Simulation summary

Task: estimate the LAK on r2SCAN geometries result for an O atom (bonded to 3 Ga and 1 Zn; to 3 Ga without the defect; 3.77 Å from the defect) at an O vacancy (charge +2; the missing O was bonded to 1 In, 2 Ga and 1 Zn; nearest metals Ga at 2.1 Å, In at 2.2 Å, Ga at 2.3 Å, Zn at 2.4 Å and Ga at 3.6 Å) in a-InGaZnO4 (cooling rate 270 K/ps) (remark: such values missed their lab check; a learned potential made the glass).
Answer: ¹⁷O quadrupole coupling constant (C_Q) -3.95 MHz